DFT-LDA run on Mn3B2O6 [Pnnm, #58], arsenic on the oxygen site (As_{O}) (site 2 of 2), on 1 of 24 sublattice sites (remark: not the ground state) finished: net spin magnetic moment per cell = 59 μB, maximum atom-resolved spin moment = 4.843 μB
MGGAC run on palmierite-type Ba3Nb2O8, germanium on the niobium site (Ge_{Nb}), on 1 of 4 sublattice sites finished: net spin magnetic moment per cell = 1.02 μB, maximum atom-resolved spin moment = 0.329 μB
AK13 run on CuWO3F2 [P21/m, #11], silver on the copper site (Ag_{Cu}), on 1 of 4 sublattice sites (remark: doubtful) finished: net spin magnetic moment per cell = 0.000 μB, maximum atom-resolved spin moment = 0.734 μB
r2SCAN meta-GGA run on cobalt metagermanate [C2/c, #15], gallium on the germanium site (Ga_{Ge}), on 1 of 8 sublattice sites finished: net spin magnetic moment per cell = 25 μB, maximum atom-resolved spin moment = 2.757 μB
r2SCAN meta-GGA run on CaY2Se4 [Imma], P substituting for Se (4-fold site), 1 in 32 finished: net spin magnetic moment per cell = 1 μB, maximum atom-resolved spin moment = 0.540 μB
r2SCAN meta-GGA run on LaOH [R-3m, #166], chlorine on the oxygen site (Cl_{O}), on 1 of 8 sublattice sites finished: net spin magnetic moment per cell = 1 μB, maximum atom-resolved spin moment = 0.060 μB
r²SCAN+D3(BJ) run on Cd5ZnSe2Te4 [P3m1, #156], antimony on the tellurium site (Sb_{Te}) (site 2 of 4), on 1 of 16 sublattice sites (remark: doubtful: the moment doesn't fit the electron count, so bands are partly filled on this k-mesh) finished: net spin magnetic moment per cell = 0.778 μB, maximum atom-resolved spin moment = 0.186 μB
TASK run on CuFeCl3Br [P1, #1], nickel on the iron site (Ni_{Fe}), on 1 of 4 sublattice sites finished: net spin magnetic moment per cell = 2.001 μB, maximum atom-resolved spin moment = 3.956 μB